Simulation summary

DFT-r2SCAN predicts that TiNiAl in Cmcm, no. 63 has a bulk modulus B of 149 GPa.
DFT-r2SCAN gives CsZr2N3 in P-3m1, no. 164 a bulk modulus B of 134 GPa.
DFT-r2SCAN predicts that Ca4Bi2O9 in P6_3/m, no. 176 has a bulk modulus B of 87 GPa.
DFT-r2SCAN predicts that SrLaScSiO6 in F-43m has a bulk modulus B of 198 GPa.
DFT-PBEsol gives Ho3Pt2Al4 in P-62m a bulk modulus B of 106 GPa.
DFT-r2SCAN gives Mo2Be3B2 in C2/m, no. 12 a bulk modulus B of 225 GPa.
DFT-r2SCAN gives CdIn2GeN4 in I-42m, no. 121 a bulk modulus B of 150 GPa.
DFT-r2SCAN gives ZrNbGa2Al4 in P4mm, no. 99 a bulk modulus B of 121 GPa.
DFT-r2SCAN predicts that YRh6Ge4 in P-6m2 has a bulk modulus B of 197 GPa.
DFT-r2SCAN gives Ti6Ge2Si in P-62m a bulk modulus B of 142 GPa.
DFT-PBEsol gives Ir4Zn2GaAl in P4/mmm a bulk modulus B of 245 GPa.
DFT-r2SCAN gives Hf2Os3Ge in R-3m, no. 166 a bulk modulus B of 245 GPa.
DFT-r2SCAN predicts that Zr3ReOsSi2 in I4_1md, no. 109 has a bulk modulus B of 186 GPa.
DFT-r2SCAN gives Na3Zn2Al3S8 in P-4, no. 81 a bulk modulus B of 53 GPa.
r2SCAN+rVV10 predicts that η-trimanganese dinitride in I4/mmm, no. 139 has a bulk modulus B of 139 GPa.
DFT-r2SCAN predicts that Li3Zn2Be8B3O16 in P-4 has a bulk modulus B of 198 GPa.
DFT-r2SCAN gives Fe6Be2H in Fm-3m, no. 225 a bulk modulus B of 182 GPa.
DFT-r2SCAN gives Mn4Fe10AlB4 in P-4m2 a bulk modulus B of 197 GPa.
DFT-r2SCAN predicts that TiW in Pm-3m has a bulk modulus B of 200 GPa.
r2SCAN+rVV10 predicts that TlInCl2 in P4/mmm, no. 123 has a bulk modulus B of 31 GPa.
DFT-r2SCAN gives ZnInNS in Pca2_1, no. 29 a bulk modulus B of 105 GPa.
DFT-r2SCAN predicts that MnSc3N4 in Pm-3m, no. 221 has a bulk modulus B of 206 GPa.
r2SCAN+rVV10 predicts that ScInTeO6 in P321, no. 150 has a bulk modulus B of 172 GPa.
DFT-PBEsol predicts that Hf3Nb2Al3N in P6_3/mcm, no. 193 has a bulk modulus B of 153 GPa.